DFT results

| formula | symmetry | functional | minimum optical phonon frequency ω_min at the Γ point (imaginary modes negative) [cm⁻¹] |
|---|---|---|---|
| hexagonal RuAu₃ | P6̄m2 | SevenNet-0 (machine-learned potential) | 29.17 |